First-principles data

Task: estimate the rMS-RPBEl result for Ir5CuAl4 (P4/mmm, No. 123).
Answer: calculated energy gap 0.0 eV

Task: estimate the GGA-PBEsol result for Y2Rh2Co (Immm) (at 15 GPa).
Answer: calculated energy gap 0.0 eV

Q: What does DD-RSH-CAM give for C6H18Cr2N12 (R-3, No. 148) (at 1 GPa)?
A: The calculated energy gap is 7.9 eV.

Q: What does WC give for B5N4P (Imm2, No. 44)?
A: The calculated energy gap is 0.5 eV.

Q: What does WC give for CdZnS2 (P-4m2, No. 115) (+1.6% biaxial strain in the (110) plane)?
A: The calculated energy gap is 1.2 eV.

Q: What does OFR2 give for PbBi3O7 (C222_1, No. 20)?
A: The calculated energy gap is 0.0 eV.

In the lab, Ca3N2 (α, anti-bixbyite, Ia-3) shows a band gap of 1.55 eV.
Task: estimate the B3PW91 result for Ca3N2 (P-3m1).
Answer: calculated energy gap 3.2 eV

Task: estimate the HSE06+D3(BJ) result for Nb2Pt3S4Se6 (P3m1, No. 156).
Answer: calculated energy gap 0.0 eV

Q: What does HSE06 give for Ir5GaAl4 (P4/mmm, No. 123)?
A: The calculated energy gap is 0.0 eV.

Q: What does r²SCAN+D3(BJ) give for vanadyl phosphate (VPO5) (P4_2/mbc, No. 135)?
A: The calculated energy gap is 2.1 eV.

When unstrained BaTiO3 (tetragonal, P4mm) is measured, the band gap is 3.3 eV.
Q: What does GW (G₀W₀@PBE) give for tetragonal BTO (P4mm, No. 99) (-2.4% uniaxial strain along [110])?
A: The calculated energy gap is 3.4 eV.

Q: What does HSE06+D3(BJ) give for TeAs2 (P-3m1, No. 164) (+0.75% uniaxial strain along [1-100])?
A: The calculated energy gap is 0.0 eV.